First-principles data

* YbHg3 (P63/mmc, hexagonal): PBEsol ratio of the highest to the lowest resistivity by direction 1.04, phonon-limited resistivity at 300 K along the best direction 17.08 μΩ cm, resistivity at 300 K of a square wire 8 nm wide 30.7 μΩ cm, Drude lifetime of the electrons at 300 K 10.3 fs, plasma energy in PBEsol 5.24 eV, phonon-limited resistivity at 77 K by Ziman's formula 4.08 μΩ cm